crystal  space group  system  theory  remark  defect formation enthalpy ΔH_f [eV]
NaCl-type thallium bromide  -  neutral interstitial hydrogen, 32-atom simulation cell, Br-rich chemical potentials  DFT-LDA  doubtful: it includes the strain energy of another functional's geometry  1.98
Pt3PdGeSi3  #6  neutral platinum on the palladium site, pure-element reservoirs, 32-atom supercell  PET-OMAD-S (machine-learned potential)  -  -0.16